DFT (r2SCAN) gives Y4N2STe2 in C2/m (-0.8% uniaxial strain along [001]) a ΔE vs. the undeformed cell of 0.260 meV/atom and an applied uniaxial stress (σ > 0 for tension) of -0.371 GPa.
DFT (r2SCAN) predicts that Ca2AsI in P3m1 (applied [0001]–[1-100] shear of +1.12%) has a ΔE vs. the undeformed cell of -0.004 meV/atom and a tangential stress of -0.006 GPa.